First-principles data

## β-Si₃N₄(0001) with OH and NH coverages of 6.0 and 6.0 nm⁻², etch step (*N)SiF3 + HF(g) + NH3(g) → *NH + NH3(g) + SiF4(g) (HF breaking the last Si-N back bond, with NH3 as the proton's relay; once the site has reacted with 2 HF), 1.50 nm² cell
HSE06-D3(BJ)//r²SCAN+rVV10 results
remark: one edge is a state of the slab's back; the surface is metastable, as it has a lower form
calculated energy gap Eg of the thin slab with its surface states prior to the reaction: 5.02 eV
slab HOMO energy vs. vacuum before the reaction step: -7.11 eV
position of the slab's lowest empty level prior to reaction, with the vacuum level set to zero: -2.09 eV
calculated electronic band gap of the thin slab model at the end of the step, including surface states, with any evolved gas removed: 5.04 eV
E_HOMO − E_vac of the slab (after the step, any gaseous product desorbed): -6.51 eV
E_LUMO − E_vac of the slab (after the step, any gaseous product desorbed): -1.47 eV

## low-density non-crystalline InGaZnO₄ (mass density 5.24 g/cm³), In atom (bonded to 5 O; to 4 O without the defect; 2.88 Å from the defect) at interstitial H (charge -1; as a hydroxyl; nearest metals Ga at 2.6 Å, In at 2.7 Å, In at 2.7 Å, In at 2.9 Å and Zn at 3.0 Å)
HSE06 on r²SCAN geometries results
remark: such values missed their lab check, which had only other elements; a learned potential made the glass; metals trap two of the electrons, and in HSE06 such forms are almost never as stable as charge +1; includes a lasting rearrangement of the glass; the sign means little, as η is near 1
¹¹⁵In quadrupolar coupling constant C_Q: 257 MHz

## TiN(100) (clean surface), O atom (bonded to Ti of the surface) of adsorbed atomic O, coverage 0.86 per nm²
r²SCAN on r²SCAN+rVV10 geometries results
remark: a bond of the surface opens
ground-state partial charge on O from Bader analysis: -0.96 e
Bader charge on O in the core-hole state, including the charge of the hole: -0.64 e
number of electrons gained by the adsorbate on core-hole formation from Bader analysis, which overestimates the charge transfer: 0.67

## amorphous SiO₂ with 4.1 OH/nm², reaction phenol → OPh* + H* (by O-H scission, opening one of the surface's Si-O bonds), 1.45 nm² cell, gas at 10 Pa
transition-state theory on r²SCAN+rVV10 results
remark: this method missed its lab check on sticking probabilities; a lower path may exist; one patch of a glass that a learned potential made; the adsorbed and transition states count from slightly different forms of the surface; the slab has a lower form; with estimated vibrations
lg(A/s⁻¹) for the forward reaction of the adsorbed reactant, T = 250 °C: 13.3
log10[k(250 °C)/s⁻¹] for the adsorbed precursor state reacting: -1.1